Computed values

crystal, system, functional, remark, result
a 6-atom Sn cluster on bare α-Al2O3(0001), "lowest form found, unreacted with the surface", DFT-PBEsol, the same calculation in r2SCAN+rVV10 missed its lab check; the program warned about an electronic state, mean adsorption energy per atom relative to free atoms (positive = exothermic) 3.25 eV
"a 4-atom Mo cluster on a free monolayer of MoS2, with one top S in 16 missing", "lowest form found, unreacted with the surface", HSE06+D3(BJ)//r2SCAN+rVV10, the same calculation in r2SCAN+rVV10 missed its lab check; rests on an intact structure that is metastable against reacting with the surface, mean adsorption energy per atom relative to free atoms (positive = exothermic) 3.75 eV
"a 6-atom Cu cluster on Si(111), with one H on each top Si atom", "lowest form found, unreacted with the surface", HSE06+D3(BJ)//r2SCAN+rVV10, "the same calculation in r2SCAN+rVV10 missed its lab check; a larger cell may hold a lower, longer shape; rests on an intact structure that is metastable against reacting with the surface", mean adsorption energy per atom relative to free atoms (positive = exothermic) 2.24 eV; fragmentation energy into adsorbed clusters of 4 and 2 atoms 1.77 eV